First-principles data

r2SCAN on r2SCAN+rVV10 geometries predicts that a surface O atom (bonded to 4 La; 0.8 Å below the adsorbate-free surface's top heavy atom) beside reacted HF (split into F (on La) and H (on O)) on pristine (0001) facet of hexagonal-phase La2O3 (coverage 0.83 per nm²) (remark: other products may be lower) has an atoms-in-molecules (AIM) charge on O in the ground state of -1.36 e.